First-principles data

## 4H-SiC, substitutional fluorine impurity at the carbon site adjacent to a substitutional vanadium impurity at the silicon site, 4H polytype, charge -1, Cs symmetry, atom: the defect's F, with 1 Si and 1 V as neighbours
r2SCAN results
bond angle θ(Si-F-V): 140 °